DFT results

Crystal  Symmetry  Case  Functional  Longest Yb bond length in the first coordination shell [Å]  Strain perpendicular to the (100) plane [%]
YbSi  No. 63  +3% equibiaxial strain in (100)  PBE  3.993  -1.901